PET-MAD-S 1.6 (machine-learned potential) predicts that Hf2RhPd3 (space group P4mm) (remark: without LO-TO splitting) has a highest zone-center phonon of 199 cm-1.
MACE-MPA-0+D3(BJ) (machine-learned potential) gives the potassium mercury titanium selenide K2HgTiSe4 (space group I-42m) (remark: without LO-TO splitting) a highest zone-center phonon of 302 cm-1.